Simulation summary

Compound & Space group & Functional & Fractional contribution of intermode tunnelling to κph at T = 300 K from the phonon Boltzmann equation in r2SCAN [%] & Ratio of the largest to the smallest principal lattice thermal conductivity at 300 K calculated with r2SCAN & κ_lat along the lowest-conductivity axis (T = 300 K, r²SCAN) [W/(m·K)] & Mean relative phonon linewidth at 300 K (r2SCAN) [%] & r2SCAN BTE lattice thermal conductivity at 300 K, averaged over x, y and z [W/(m·K)] \\
\hline
NaGe3P3 & Pmc21 & Boltzmann equation in r²SCAN & 2.41 & 12.55 & 0.80 & 1.1 & 4.30 \\